DFT results

1. Fe6CoGe in P4/mmm, #123: PBEsol+DMFT largest lasting moment of a d shell in the paramagnet 2.225 μB, largest instantaneous moment of a d shell 2.537 μB
2. CrRh6Ag in P4/mmm, #123: PBEsol+DMFT largest lasting moment of a d shell in the paramagnet 0.842 μB, largest instantaneous moment of a d shell 2.272 μB, mass enhancement of the quasiparticles 1.363